DFT results

compound, symmetry, functional, "relative change in magnetic moment per unit volumetric strain, (dM/M)/(dV/V)", bulk modulus [GPa]
MgSnVF₆, P3̄1c, r2SCAN+U, 0.01, 70.7
Y5PtBi2, Pnma, r2SCAN+rVV10, 1.62, 63.2
Fe₃Ni, P2/m, r2SCAN, 0.45, 188
Y3Co, Pnma, r2SCAN, 5.81, 43.6